amorphous Ga-Zn-O with Ga:Zn = 1:5, Zn atom (bonded to 4 O; 2.59 Å from the defect) at interstitial H (charge -1; as a hydroxyl; nearest metals Zn at 2.4 Å, Zn at 2.5 Å, Zn at 2.6 Å, Zn at 2.6 Å and Zn at 2.8 Å) by HSE06 on r²SCAN geometries (remark: such values missed their lab check; a learned potential made the glass; it may ionize in a larger cell; metals trap two of the electrons, and in HSE06 such forms are almost never as stable as charge +1; includes a lasting rearrangement of the glass) -> quadrupole coupling C_Q of ⁶⁷Zn 26.8 MHz